Relaxed structures from a DFT study of one NO molecule in organosilicate glass (SiCOH) with one methyl group to each Si (modelled as Si22C22O33H66)

They can include metastable forms, forms that only their symmetry keeps from distorting, and reference structures, such as a clean host or a free molecule. Many lattices were held, and may come from another functional. Learned potentials proposed many of the starting structures, and made any amorphous part.

A cell of the film with one added NO (22 C, 66 H, 1 N, 34 O and 22 Si atoms, net moment 1 μB), relaxed in r2SCAN+rVV10:
145
Lattice="11.9226 0.101 -0.072 0.0994 11.7058 -0.0318 -0.0716 -0.0326 11.9666" pbc="T T T"
O 0.657 1.445 0.145
O 4.577 4.755 0.103
O 2.221 3.58 0.319
O 6.222 0.249 0.487
Si 4.631 0.603 0.499
O 4.467 2.201 0.616
Si 10.067 10.568 0.849
Si 3.735 3.624 0.915
O 7.076 4.562 0.986
H 2.861 8.693 1.134
H 4.434 7.877 1.159
O 8.475 10.607 1.206
O 10.623 0.277 1.314
H 2.953 6.943 1.393
H 7.947 7.509 1.416
Si 11.777 1.396 1.485
H 0.285 5.543 1.505
H 11.953 9.15 1.509
C 3.438 7.898 1.62
H 10.448 8.224 1.57
Si 7.288 11.573 1.736
O 11.054 2.823 1.763
C 10.89 9.203 1.772
O 4.066 11.606 1.772
H 8.49 1.956 1.943
O 9.357 4.736 2.266
Si 7.804 5.198 2.29
C 7.666 7.033 2.358
C 7.84 1.374 2.599
C 0.161 5.285 2.562
H 6.635 7.323 2.582
C 3.751 3.998 2.716
Si 10.778 4.11 2.71
O 6.327 10.751 2.789
H 1.467 11.525 2.792
C 0.971 0.832 2.945
H 7.024 2.03 2.92
H 1.126 4.931 2.934
H 3.412 5.018 2.917
H 10.816 9.384 2.851
H 1.827 1.511 3.004
H 11.822 6.3 3.033
H 4.782 3.931 3.083
H 8.299 7.444 3.153
Si 4.765 11.096 3.166
H 3.131 3.31 3.299
Si 3.558 8.23 3.433
H 8.421 1.1 3.487
O 7.085 4.52 3.594
O 3.977 9.796 3.682
H 0.43 0.885 3.896
H 1.15 8.46 3.905
O 4.761 7.313 4.062
H 5.013 1.632 4.155
O 10.738 3.581 4.255
C 1.996 7.955 4.384
C 4.575 0.69 4.498
H 1.76 6.889 4.466
H 3.535 0.888 4.779
H 11.377 7.628 5.124
Si 7.217 4.792 5.196
H 5.113 0.378 5.399
H 2.09 8.352 5.402
O 6.735 6.31 5.504
H 9.648 7.431 5.501
O 8.783 4.739 5.6
Si 5.377 7.191 5.565
H 6.378 9.422 5.558
Si 10.165 3.9 5.744
H 5.183 3.577 5.863
C 10.638 7.627 5.929
H 6.612 2.531 5.953
H 9.222 1.661 6.14
C 6.243 3.546 6.135
H 0.215 11.428 6.107
C 5.785 8.844 6.276
H 1.969 11.32 6.283
O 4.259 6.382 6.434
H 10.629 8.624 6.381
O 11.204 4.873 6.536
H 4.88 9.416 6.507
C 9.874 2.348 6.69
C 1.048 11.634 6.787
H 10.799 1.816 6.925
H 1.002 1.011 6.975
H 6.326 3.747 7.208
Si 11.011 6.35 7.204
H 6.378 8.73 7.189
H 3.66 1.199 7.539
H 9.384 2.594 7.639
H 2.25 4.438 7.87
H 3.87 3.725 7.959
Si 3.947 6.19 8.017
O 1.053 9.117 8.018
O 0.464 6.555 8.094
H 8.073 10.575 8.129
H 4.734 11.544 8.086
C 3.235 4.53 8.34
O 9.781 6.268 8.277
C 4.171 0.786 8.414
Si 0.854 10.69 8.359
O 2.933 7.362 8.495
H 4.976 1.477 8.689
H 8.478 0.429 8.819
O 5.346 6.412 8.813
Si 1.377 7.715 8.774
O 11.295 11.004 8.924
C 8.438 11.077 9.033
O 7.663 7.546 9.25
O 10.023 8.709 9.183
H 3.111 4.369 9.416
Si 9.256 7.288 9.428
H 5.338 9.547 9.4
O 1.989 11.119 9.446
H 11.454 3.244 9.53
H 5.727 3.799 9.494
Si 10.005 10.286 9.608
Si 3.011 0.537 9.823
H 7.654 11.003 9.796
H 7.46 3.871 9.851
Si 6.187 7.296 9.887
H 0.512 4.565 9.958
O 2.269 1.942 10.171
C 6.472 3.684 10.285
C 5.393 8.902 10.283
C 0.036 3.686 10.407
N 9.467 1.902 10.498
H 6.444 2.651 10.644
C 1.147 7.855 10.597
H 4.373 8.762 10.653
H 0.139 8.168 10.879
H 11.197 4.137 11.039
H 1.848 8.608 10.975
O 3.84 0.029 11.133
C 9.627 6.603 11.095
H 1.377 6.908 11.101
H 5.96 9.439 11.052
H 9.15 5.629 11.244
O 6.345 6.401 11.238
H 10.704 6.475 11.239
O 10.161 10.337 11.221
Si 1.269 2.625 11.259
O 8.854 2.015 11.482
Si 6.082 4.85 11.658
H 9.257 7.273 11.874

A cell of the film with one added NO (22 C, 66 H, 1 N, 34 O and 22 Si atoms, net moment 1 μB), relaxed in r2SCAN+rVV10:
145
Lattice="11.9226 0.101 -0.072 0.0994 11.7058 -0.0318 -0.0716 -0.0326 11.9666" pbc="T T T"
H 9.336 7.271 -0.056
O 0.63 1.476 0.115
O 4.578 4.748 0.07
O 2.217 3.59 0.294
O 6.188 0.228 0.5
Si 4.604 0.597 0.518
O 4.455 2.199 0.598
Si 10.023 10.611 0.824
Si 3.729 3.627 0.891
O 7.053 4.571 1.018
O 10.543 0.358 1.229
H 4.421 7.912 1.174
H 2.839 8.71 1.152
O 8.449 10.609 1.249
Si 11.733 1.437 1.444
H 2.95 6.962 1.41
H 7.929 7.536 1.426
H 0.281 5.581 1.498
H 11.973 9.255 1.453
C 3.426 7.921 1.637
H 10.49 8.298 1.573
O 11.043 2.875 1.737
C 10.918 9.29 1.747
O 4.041 11.636 1.81
Si 7.262 11.591 1.752
H 8.412 2.01 1.875
O 9.35 4.792 2.268
Si 7.79 5.228 2.307
C 7.632 7.061 2.363
C 7.807 1.42 2.567
C 0.158 5.323 2.555
H 6.594 7.344 2.565
C 3.746 4.003 2.691
Si 10.769 4.152 2.697
H 1.398 11.516 2.725
H 10.87 9.486 2.824
O 6.309 10.793 2.83
C 0.894 0.816 2.909
H 6.985 2.058 2.909
H 1.122 4.964 2.926
H 3.41 5.025 2.894
H 1.747 1.495 3.013
H 11.822 6.338 3.027
H 4.775 3.932 3.061
H 8.245 7.48 3.169
Si 4.743 11.123 3.202
H 3.122 3.316 3.27
H 8.429 1.178 3.437
Si 3.544 8.249 3.451
O 7.09 4.543 3.617
O 3.965 9.812 3.707
H 0.333 0.832 3.85
H 1.131 8.464 3.907
O 4.743 7.323 4.077
H 4.982 1.653 4.207
O 10.726 3.607 4.236
C 1.979 7.973 4.398
C 4.537 0.71 4.539
H 1.751 6.908 4.496
H 3.493 0.908 4.806
Si 7.224 4.818 5.216
H 11.342 7.654 5.162
H 5.062 0.392 5.445
H 2.064 8.388 5.41
O 6.734 6.335 5.518
O 8.792 4.77 5.616
Si 5.363 7.199 5.578
H 9.625 7.442 5.579
H 6.346 9.437 5.583
Si 10.17 3.918 5.732
H 5.196 3.6 5.886
H 6.626 2.555 5.974
C 10.624 7.636 5.985
H 9.235 1.671 6.115
H 0.211 11.418 6.117
C 6.256 3.569 6.157
C 5.751 8.853 6.295
H 1.965 11.302 6.288
O 4.255 6.37 6.443
O 11.227 4.877 6.518
H 10.622 8.625 6.454
H 4.839 9.418 6.519
C 9.88 2.361 6.67
C 1.046 11.616 6.797
H 10.805 1.834 6.911
H 1.005 0.991 6.994
H 6.339 3.771 7.231
Si 11.037 6.335 7.225
H 6.335 8.743 7.214
H 3.695 1.184 7.571
H 9.381 2.603 7.616
H 2.288 4.401 7.905
H 3.916 3.707 7.997
Si 3.971 6.172 8.031
O 1.08 9.094 8.023
O 0.505 6.533 8.091
H 8.082 10.393 8.055
H 4.738 11.504 8.112
O 9.832 6.212 8.324
C 4.19 0.751 8.446
C 3.274 4.51 8.37
Si 0.858 10.663 8.365
O 2.965 7.344 8.528
H 8.49 0.302 8.613
H 5.005 1.423 8.736
O 5.386 6.396 8.801
Si 1.404 7.695 8.786
C 8.437 10.977 8.912
O 11.3 10.963 8.934
O 10.074 8.652 9.219
O 7.705 7.512 9.258
H 11.532 3.294 9.427
H 3.157 4.363 9.448
H 5.351 9.525 9.387
H 5.798 3.712 9.52
Si 9.292 7.239 9.462
O 1.986 11.101 9.454
Si 9.993 10.242 9.582
H 7.646 10.976 9.67
Si 3.007 0.515 9.839
H 7.521 3.87 9.9
Si 6.221 7.279 9.881
H 0.553 4.612 9.959
O 2.272 1.929 10.161
C 0.065 3.712 10.348
C 6.534 3.654 10.327
C 5.426 8.886 10.272
O 9.575 1.818 10.405
C 1.164 7.838 10.608
H 6.538 2.631 10.718
H 4.413 8.739 10.658
H 11.182 4.124 10.949
H 0.151 8.14 10.885
H 1.856 8.601 10.982
H 6 9.433 11.03
C 9.643 6.564 11.138
H 1.404 6.897 11.117
O 3.802 0.001 11.166
Si 1.266 2.64 11.226
O 6.363 6.387 11.236
O 10.07 10.355 11.197
H 9.172 5.588 11.293
H 10.72 6.444 11.29
N 8.901 1.749 11.354
Si 6.092 4.843 11.666

A cell of the film with one added NO (22 C, 66 H, 1 N, 34 O and 22 Si atoms, net moment 1 μB), relaxed in r2SCAN+rVV10:
145
Lattice="11.9226 0.101 -0.072 0.0994 11.7058 -0.0318 -0.0716 -0.0326 11.9666" pbc="T T T"
H 9.537 7.389 -0.078
O 2.206 3.692 0.023
O 1.691 10.276 0.128
O 6.199 0.321 0.432
Si 4.606 0.648 0.448
O 0.782 1.494 0.375
O 4.391 2.24 0.459
Si 3.695 3.694 0.683
O 6.974 4.597 1.035
H 3.821 8.633 0.956
Si 10.092 10.587 0.978
O 8.473 10.719 1.135
H 0.176 5.593 1.317
H 2.612 7.393 1.297
N 1.643 10.283 1.291
O 10.654 0.315 1.366
H 4.329 6.99 1.359
H 7.943 7.561 1.379
Si 11.729 1.504 1.604
C 3.598 7.77 1.591
H 8.413 2.11 1.699
O 10.905 2.908 1.692
Si 7.29 11.687 1.668
O 4.067 11.705 1.763
H 11.719 8.945 1.853
H 10.062 8.375 2.048
C 10.702 9.261 2.105
O 9.278 4.879 2.265
Si 7.713 5.292 2.301
C 7.543 7.123 2.297
C 7.845 1.533 2.435
C 0.106 5.359 2.384
H 6.493 7.412 2.374
C 3.677 4.099 2.477
Si 10.706 4.222 2.63
H 1.081 4.986 2.708
H 3.28 5.099 2.671
H 7.032 2.171 2.796
O 6.357 10.889 2.762
H 4.703 4.078 2.863
H 11.822 6.39 2.85
H 3.083 3.377 3.047
H 10.702 9.6 3.147
Si 4.781 11.161 3.139
H 1.381 0.252 3.2
C 0.738 1.134 3.245
H 8.062 7.568 3.153
H 8.515 1.325 3.278
Si 3.637 8.236 3.387
H 1.36 2.004 3.482
O 7.02 4.622 3.62
O 4.042 9.811 3.591
H 1.223 8.516 3.835
H 0.033 1.012 4.074
O 4.816 7.351 4.101
H 4.951 1.674 4.185
O 10.74 3.727 4.183
H 1.793 6.911 4.342
C 2.051 7.974 4.303
C 4.534 0.714 4.504
H 3.484 0.878 4.771
H 11.479 7.467 5.087
Si 7.186 4.842 5.224
H 2.141 8.326 5.339
H 5.067 0.398 5.407
H 9.738 7.341 5.441
O 8.748 4.708 5.61
O 6.773 6.372 5.579
Si 5.393 7.227 5.615
H 6.303 9.489 5.618
Si 10.132 3.868 5.683
H 9.234 1.579 5.792
H 6.545 2.581 5.933
H 5.126 3.645 5.855
C 10.728 7.511 5.88
C 6.184 3.596 6.131
H 0.078 11.179 6.146
H 1.84 11.07 6.196
H 10.746 8.52 6.306
C 5.74 8.887 6.341
C 9.853 2.213 6.437
O 4.28 6.366 6.442
H 10.79 1.685 6.628
O 11.14 4.752 6.603
H 4.814 9.422 6.58
C 0.959 11.408 6.754
H 0.93 0.79 6.893
H 6.265 3.776 7.208
Si 11.032 6.265 7.203
H 6.346 8.801 7.248
H 9.334 2.325 7.396
H 3.772 1.284 7.566
H 2.36 4.334 7.832
Si 3.991 6.143 8.026
H 3.99 3.676 8.051
O 0.513 6.394 8.067
O 0.98 8.957 8.13
H 4.921 11.7 8.144
O 9.807 6.325 8.281
C 3.31 4.472 8.36
Si 0.902 10.551 8.384
H 8.452 11.324 8.354
C 4.261 0.891 8.463
O 2.957 7.292 8.512
H 4.984 1.636 8.809
O 5.4 6.39 8.802
Si 1.385 7.543 8.814
O 11.456 10.99 9.13
O 7.691 7.604 9.23
O 10.036 8.776 9.215
O 2.191 10.963 9.279
H 6.134 3.712 9.432
H 3.121 4.353 9.432
Si 9.281 7.343 9.431
H 5.337 9.549 9.404
C 8.646 11.291 9.431
H 11.145 2.726 9.736
H 0.136 4.135 9.677
Si 3.04 0.481 9.779
H 8.668 0.616 9.815
Si 10.147 10.292 9.804
Si 6.225 7.305 9.863
H 7.763 10.874 9.927
H 7.787 3.867 10.047
O 2.119 1.771 10.132
C 11.716 3.468 10.307
C 6.75 3.658 10.334
C 5.38 8.882 10.27
C 1.175 7.497 10.641
H 4.35 8.71 10.597
H 6.704 2.636 10.728
H 11.036 3.932 11.028
H 1.241 6.461 10.997
H 0.238 7.936 10.996
H 10.72 6.359 11.144
C 9.664 6.636 11.09
H 2 8.05 11.097
H 5.908 9.41 11.072
O 3.923 11.687 11.088
Si 1.201 2.549 11.227
O 6.436 6.404 11.203
H 9.075 5.738 11.294
O 10.37 10.163 11.412
Si 6.146 4.854 11.598
O 4.533 4.724 11.82

A cell of the film with one added NO (22 C, 66 H, 1 N, 34 O and 22 Si atoms, net moment 1 μB), relaxed in r2SCAN+rVV10:
145
Lattice="11.9226 0.101 -0.072 0.0994 11.7058 -0.0318 -0.0716 -0.0326 11.9666" pbc="T T T"
N 1.522 10.279 0.153
O 0.817 1.488 0.325
O 6.114 0.377 0.43
O 4.303 2.287 0.423
Si 4.52 0.697 0.484
Si 3.612 3.749 0.603
H 4.042 8.691 0.936
Si 10.021 10.618 0.969
O 6.844 4.64 1.087
O 8.398 10.768 1.059
O 10.582 0.379 1.196
H 2.884 7.384 1.181
H 11.915 5.831 1.304
O 1.724 10.028 1.276
H 4.612 7.071 1.353
H 8.084 7.505 1.393
Si 11.728 1.479 1.524
C 3.826 7.807 1.545
H 8.378 2.145 1.649
Si 7.235 11.734 1.637
O 10.992 2.921 1.664
O 3.927 0.109 1.873
H 10.283 8.421 2.045
O 9.191 4.71 2.257
Si 7.673 5.269 2.329
C 7.681 7.108 2.329
C 10.591 9.446 2.27
C 7.826 1.568 2.396
C 3.546 4.186 2.389
C 11.886 5.536 2.359
H 11.678 9.461 2.373
H 3.156 5.196 2.547
H 6.673 7.508 2.458
Si 10.67 4.184 2.63
H 0.969 5.119 2.719
H 7.031 2.211 2.788
H 4.559 4.16 2.808
O 6.33 10.938 2.756
H 2.922 3.485 2.953
H 11.626 6.419 2.951
H 1.317 11.694 3.044
C 0.699 0.948 3.149
H 8.519 1.347 3.217
H 8.288 7.488 3.158
H 10.158 9.713 3.24
Si 4.764 11.208 3.176
Si 3.735 8.245 3.346
H 1.443 1.713 3.394
O 4.03 9.84 3.589
O 6.951 4.663 3.662
H 1.282 8.349 3.662
H -0.008 0.901 3.984
O 4.923 7.417 4.109
O 10.732 3.645 4.17
H 1.94 6.807 4.241
C 2.125 7.884 4.182
H 4.938 1.687 4.295
C 4.542 0.709 4.59
H 3.496 0.848 4.886
H 11.611 7.532 5.13
H 2.143 8.269 5.209
Si 7.201 4.88 5.256
H 9.853 7.351 5.361
H 5.098 0.37 5.469
O 8.783 4.748 5.554
O 6.816 6.41 5.639
Si 5.445 7.281 5.64
H 6.337 9.548 5.647
Si 10.137 3.866 5.667
H 9.181 1.606 5.861
H 5.176 3.671 5.947
C 10.806 7.534 5.869
H 6.601 2.617 5.988
C 6.24 3.629 6.199
H 1.688 11.041 6.164
H 11.85 11.277 6.16
H 10.767 8.53 6.323
O 4.299 6.429 6.431
C 5.786 8.939 6.373
C 9.805 2.253 6.488
O 11.173 4.759 6.547
H 4.858 9.466 6.623
H 10.725 1.713 6.72
C 0.85 11.385 6.782
H 0.846 0.765 6.928
Si 11.057 6.26 7.176
H 6.346 3.807 7.273
H 6.403 8.854 7.273
H 9.273 2.423 7.431
H 3.931 1.254 7.641
H 2.403 4.319 7.712
H 4.026 3.668 8.008
Si 4.004 6.142 8.006
O 0.513 6.364 8.089
O 0.985 8.927 8.144
O 9.798 6.306 8.217
C 3.327 4.46 8.284
H 5.057 11.696 8.306
Si 0.897 10.519 8.408
H 8.531 11.35 8.396
O 2.96 7.265 8.527
C 4.36 0.876 8.575
O 5.408 6.371 8.798
Si 1.389 7.514 8.832
H 5.038 1.641 8.968
O 7.702 7.579 9.219
O 10.053 8.732 9.204
O 2.232 10.948 9.222
O 11.496 10.932 9.236
H 3.085 4.335 9.345
H 5.349 9.537 9.347
Si 9.29 7.3 9.397
H 6.2 3.716 9.453
C 8.686 11.259 9.477
H 0.026 4.048 9.58
H 11.102 2.602 9.674
Si 3.04 0.466 9.792
Si 6.231 7.301 9.849
Si 10.164 10.225 9.85
H 8.706 0.564 9.918
H 7.781 10.829 9.92
O 2.099 1.764 10.056
C 11.642 3.38 10.226
H 7.817 3.844 10.164
C 5.389 8.888 10.227
C 6.76 3.659 10.391
H 4.359 8.724 10.554
C 1.184 7.47 10.66
H 6.671 2.643 10.79
H 10.951 3.828 10.946
H 10.734 6.223 11.045
H 1.28 6.437 11.02
C 9.693 6.557 11.037
H 0.236 7.882 11.016
H 5.917 9.43 11.02
Si 1.169 2.539 11.145
H 1.997 8.049 11.108
O 6.431 6.419 11.204
O 3.801 11.679 11.17
H 9.064 5.691 11.26
O 10.33 10.022 11.461
Si 6.101 4.879 11.605
O 4.478 4.758 11.744
H 9.566 7.284 11.845
O 2.07 3.704 11.867

A cell of the film with one added NO (22 C, 66 H, 1 N, 34 O and 22 Si atoms, net moment 1 μB), relaxed in r2SCAN+rVV10:
145
Lattice="11.9226 0.101 -0.072 0.0994 11.7058 -0.0318 -0.0716 -0.0326 11.9666" pbc="T T T"
O 4.468 4.895 0.112
O 0.762 1.351 0.338
O 2.162 3.617 0.321
O 4.492 2.356 0.622
Si 4.66 0.761 0.749
H 4.66 7.603 0.741
H 4.023 9.253 0.695
O 6.236 0.381 0.844
Si 3.67 3.731 0.929
Si 9.795 10.537 0.923
O 10.43 0.278 1.011
O 6.961 4.722 0.981
H 11.833 9.23 1.146
C 4.643 8.558 1.275
H 5.665 8.952 1.282
H 8.026 7.563 1.383
Si 11.631 1.257 1.491
H 0.165 5.458 1.514
H 10.435 8.243 1.585
C 10.87 9.243 1.67
O 8.37 10.627 1.706
O 10.977 2.711 1.785
O 3.93 0.256 2.108
H 8.471 2.051 2.1
H 2.171 6.901 2.108
Si 7.243 11.712 2.13
O 9.25 4.608 2.223
Si 7.771 5.262 2.273
C 7.849 7.1 2.357
C 0.035 5.191 2.568
C 3.657 4.046 2.74
Si 10.67 4.005 2.704
H 6.901 7.489 2.735
H 1.476 8.42 2.668
H 11.063 9.437 2.731
H 1.187 11.253 2.786
C 7.901 1.519 2.867
H 1.001 4.854 2.949
C 2.228 7.66 2.895
C 0.576 0.489 3.044
H 3.268 5.033 3.004
H 11.683 6.202 3.04
H 8.636 7.431 3.044
Si 3.924 8.382 2.962
H 4.687 3.995 3.112
H 7.137 2.208 3.244
O 6.216 11.027 3.211
H 3.06 3.29 3.263
H 1.338 1.2 3.383
Si 4.61 11.279 3.448
O 6.993 4.675 3.586
H 8.586 1.284 3.689
O 3.858 9.867 3.676
H 11.805 0.419 3.802
H 1.953 7.185 3.842
O 4.871 7.447 3.916
O 10.612 3.496 4.256
H 4.584 1.692 4.698
C 4.218 0.683 4.912
H 3.15 0.756 5.143
H 11.418 7.711 5.109
Si 7.184 4.944 5.181
N 1.113 9.651 5.159
O 8.767 4.893 5.523
O 6.709 6.455 5.516
Si 5.353 7.346 5.465
H 9.692 7.579 5.512
H 6.297 9.607 5.482
Si 10.087 3.966 5.72
O 2.056 9.285 5.735
H 4.737 0.319 5.803
H 6.586 2.668 5.908
H 5.172 3.735 5.865
C 10.696 7.711 5.932
C 6.234 3.682 6.125
C 5.733 8.995 6.194
H 9.029 1.812 6.272
O 4.182 6.549 6.282
O 11.206 4.923 6.423
H 10.736 8.69 6.422
H 4.818 9.533 6.464
H 11.873 11.748 6.749
C 9.701 2.512 6.778
H 1.61 0.033 6.943
H 10.603 1.968 7.062
H 6.354 8.871 7.087
H 6.33 3.854 7.202
Si 11.034 6.373 7.153
C 0.691 0.12 7.531
H 2.24 4.473 7.533
H 9.208 2.85 7.696
H 8.966 11.107 7.713
H 3.666 1.164 7.839
H 3.854 3.771 7.759
H 0.629 1.148 7.904
Si 3.907 6.238 7.856
C 3.179 4.565 8.089
O 0.48 6.537 8.062
O 9.798 6.25 8.211
H 4.657 11.395 8.222
O 2.922 7.39 8.442
O 0.948 9.114 8.354
C 4.193 0.643 8.643
O 5.324 6.379 8.649
C 8.681 11.11 8.77
H 5.064 1.25 8.914
Si 1.375 7.631 8.865
Si 0.814 10.633 8.904
H 7.683 10.667 8.852
H 5.376 9.49 9.027
H 8.517 0.446 9.134
H 2.96 4.39 9.149
O 7.654 7.471 9.144
O 10.013 8.626 9.292
Si 9.23 7.197 9.401
H 5.611 3.636 9.59
Si 6.146 7.29 9.72
O 11.371 10.842 9.713
H 11.278 2.772 9.77
H 7.335 3.951 9.843
H 0.279 4.182 9.817
Si 9.886 10.172 9.796
O 2.097 10.937 9.857
C 5.391 8.943 9.974
Si 3.083 0.425 10.096
O 2.297 1.835 10.315
C 6.397 3.69 10.349
H 4.359 8.87 10.325
C 11.828 3.484 10.395
C 1.226 7.477 10.698
H 5.959 9.534 10.7
H 6.516 2.701 10.802
C 9.55 6.41 11.033
H 1.453 6.458 11.036
H 11.116 3.918 11.103
O 6.235 6.458 11.116
H 0.228 7.747 11.053
H 9.014 5.463 11.151
H 10.617 6.204 11.151
H 1.946 8.152 11.175
O 9.395 10.149 11.342
O 3.933 0.023 11.425
Si 1.257 2.522 11.364
Si 5.972 4.941 11.638
H 9.242 7.072 11.846

A cell of the film with one added NO (22 C, 66 H, 1 N, 34 O and 22 Si atoms, net moment 1 μB), relaxed in r2SCAN+rVV10:
145
Lattice="11.9226 0.101 -0.072 0.0994 11.7058 -0.0318 -0.0716 -0.0326 11.9666" pbc="T T T"
O 4.472 4.898 0.12
O 0.765 1.356 0.337
O 2.163 3.623 0.308
O 4.49 2.356 0.608
Si 4.656 0.76 0.738
H 4.681 7.605 0.732
H 4.045 9.255 0.688
O 6.231 0.376 0.829
Si 3.669 3.729 0.924
Si 9.809 10.543 0.939
O 10.434 0.29 1.019
O 6.967 4.732 0.986
H 11.854 9.26 1.208
C 4.663 8.559 1.269
H 5.685 8.952 1.28
H 8.059 7.561 1.391
Si 11.641 1.265 1.496
H 0.179 5.483 1.595
H 10.46 8.261 1.633
C 10.882 9.267 1.716
O 8.373 10.636 1.702
O 10.997 2.722 1.795
O 3.929 0.262 2.102
H 8.438 2.076 2.067
H 2.198 6.886 2.096
Si 7.241 11.718 2.117
O 9.254 4.601 2.232
Si 7.778 5.265 2.281
C 7.867 7.102 2.364
C 0.028 5.199 2.642
C 3.654 4.028 2.738
Si 10.668 4 2.73
H 6.917 7.498 2.731
H 1.487 8.399 2.653
C 7.888 1.536 2.843
H 11.057 9.473 2.778
H 1.204 11.259 2.782
C 2.247 7.647 2.882
C 0.589 0.492 3.044
H 0.988 4.863 3.04
H 3.263 5.011 3.011
Si 3.938 8.38 2.954
H 4.684 3.977 3.108
H 11.656 6.2 3.121
H 8.648 7.429 3.06
H 7.118 2.213 3.227
O 6.217 11.035 3.202
H 3.06 3.264 3.253
H 1.348 1.204 3.387
Si 4.611 11.282 3.44
O 6.994 4.679 3.591
H 8.588 1.316 3.656
O 3.862 9.868 3.663
H 11.818 0.415 3.801
H 1.976 7.171 3.83
O 4.884 7.451 3.913
O 10.589 3.466 4.274
H 4.572 1.693 4.694
C 4.214 0.681 4.907
H 3.146 0.744 5.141
H 11.495 7.666 5.096
Si 7.181 4.945 5.188
N 1.148 9.624 5.151
H 9.754 7.533 5.431
O 8.761 4.882 5.538
O 6.715 6.46 5.521
Si 5.359 7.352 5.465
H 6.31 9.605 5.471
Si 10.074 3.948 5.738
O 2.08 9.252 5.741
H 4.737 0.319 5.796
H 6.568 2.673 5.908
H 5.159 3.747 5.865
C 10.739 7.679 5.889
C 6.22 3.689 6.127
C 5.74 9.003 6.188
H 9.008 1.8 6.298
O 4.186 6.555 6.278
O 11.201 4.9 6.436
H 10.756 8.668 6.359
H 4.827 9.548 6.448
H 11.876 11.759 6.735
C 9.682 2.5 6.803
H 1.615 0.006 6.918
H 10.582 1.953 7.093
Si 11.035 6.362 7.144
H 6.358 8.884 7.084
H 6.315 3.858 7.205
C 0.702 0.114 7.511
H 2.236 4.472 7.495
H 9.188 2.845 7.719
H 3.663 1.167 7.834
H 3.847 3.769 7.752
Si 3.898 6.237 7.848
H 8.905 11.137 7.755
H 0.664 1.146 7.88
C 3.165 4.563 8.068
O 0.466 6.528 8.076
O 9.78 6.269 8.18
H 4.645 11.391 8.21
O 0.936 9.109 8.346
O 2.911 7.386 8.434
C 4.188 0.64 8.636
O 5.31 6.369 8.651
C 8.649 11.134 8.82
H 5.063 1.24 8.909
Si 1.366 7.629 8.863
Si 0.809 10.632 8.889
H 7.652 10.692 8.927
H 5.361 9.489 9.028
H 2.926 4.389 9.124
O 7.637 7.476 9.13
H 8.496 0.469 9.191
O 9.992 8.644 9.267
Si 9.216 7.21 9.377
H 5.607 3.621 9.608
Si 6.134 7.286 9.715
O 11.361 10.854 9.69
H 11.272 2.761 9.768
H 7.33 3.949 9.844
H 0.273 4.171 9.797
Si 9.881 10.181 9.801
O 2.089 10.935 9.846
C 5.373 8.936 9.972
Si 3.076 0.422 10.088
O 2.292 1.834 10.306
H 4.339 8.859 10.317
C 11.824 3.48 10.384
C 6.399 3.686 10.36
C 1.221 7.486 10.697
H 5.934 9.525 10.705
H 6.528 2.7 10.819
C 9.549 6.42 11.006
H 1.447 6.469 11.042
H 11.113 3.923 11.09
H 9.016 5.473 11.127
H 10.619 6.215 11.114
O 6.236 6.457 11.112
H 0.223 7.76 11.052
H 1.941 8.164 11.171
O 3.922 0.021 11.419
Si 1.255 2.525 11.357
O 9.432 10.129 11.359
Si 5.975 4.943 11.643
H 9.248 7.082 11.821
